Simulation summary

DFT-PBE predicts that the (11-20) surface of MgScGaO4 (space group R3m) (4.9 Å film) has a conduction band minimum below the vacuum level of 2.22 eV.
DFT-PBE predicts that the (010) face of nickel germanide (space group Pmmn) (film 6.7 angstroms in thickness) has an electron work function of 4.54 eV.
DFT-PBEsol predicts that a sheet of ordered PdTe0.5Se1.5 (remark: doubtful) has an ionization potential of 5.26 eV.
DFT-PBEsol gives InGa3Sb4 (space group P-43m) an energy relative to the composition-weighted average of InSb and GaSb in their F-43m forms of 11.57 meV/atom.